a single Co adatom on Pd(1 ML, pseudomorphic)/Mo(110) was studied in r2SCAN+rVV10 (remark: the added element's arrangement is assumed), where its shortest distance to an Pd atom at the most stable adsorption site equals 2.47 Å, its height h at the preferred adsorption site, above the top atom of the clean surface equals 1.72 Å, its q_Bader at the most stable adsorption site equals 0.28 e and its adatom local spin magnetic moment, magnitude, by Hirshfeld analysis at the energetically most favourable site equals 2.29 μB. Within PBEsol, a single Ag adatom on Pd(100) is found to have a nearest Pd neighbor distance in the transition-state geometry of the most favorable hop of 2.60 Å, a saddle-point height over the outermost atom of the clean surface, lowest-energy hopping path of 2.12 Å, a net atomic charge from Bader analysis at the saddle of the easiest hop of 0.16 e and an adatom local spin magnetic moment, magnitude, by Hirshfeld analysis at the saddle of the minimum-barrier hop of 0.00 μB. Within r2SCAN+rVV10, a single Cu adatom on one layer of pseudomorphic Pd on W(110) (remark: the added element's arrangement is assumed) is found to have a nearest Pd neighbor distance in the transition-state geometry of the most favorable hop of 2.44 Å, a saddle-point height over the outermost atom of the clean surface, lowest-energy hopping path of 1.98 Å, a net atomic charge from Bader analysis at the saddle of the easiest hop of 0.04 e and an adatom local spin magnetic moment, magnitude, by Hirshfeld analysis at the saddle of the minimum-barrier hop of 0.00 μB. Within r2SCAN+rVV10, a single Mo adatom on Pd(1 ML, pseudomorphic)/Ru(0001) (remark: functionals disagree on its spin; the added element's arrangement is assumed) is found to have a shortest distance to an Pd atom at the most stable adsorption site of 2.59 Å, a height h at the preferred adsorption site, above the top atom of the clean surface of 2.05 Å, a q_Bader at the most stable adsorption site of 0.63 e, an adatom local spin magnetic moment, magnitude, by Hirshfeld analysis at the energetically most favourable site of 3.78 μB and an energy in the hcp hollow less that in the fcc hollow of -0.012 eV. Within r2SCAN+rVV10, a single Cu adatom on one layer of pseudomorphic Pd on Cu(100) (remark: the added element's arrangement is assumed) is found to have a nearest Pd neighbor distance in the transition-state geometry of the most favorable hop of 2.41 Å, a saddle-point height over the outermost atom of the clean surface, lowest-energy hopping path of 1.87 Å, a net atomic charge from Bader analysis at the saddle of the easiest hop of 0.24 e and an adatom local spin magnetic moment, magnitude, by Hirshfeld analysis at the saddle of the minimum-barrier hop of 0.00 μB.